Compound, Functional, Remark, Thermodynamic threshold (T = 0 K) [eV]
gas-phase dissociative ionization e⁻ + Co(EtCp)(OH) → Co(OH)⁺ + EtCp + 2 e⁻, r²SCAN-D4//ωB97X-D3(BJ), not checked against measurements, 11.50
gas-phase dissociative electron attachment e⁻ + GaCpCl2 → GaCpCl + Cl⁻, CCSD(T)//ωB97X-D3(BJ), not checked against measurements, 0.63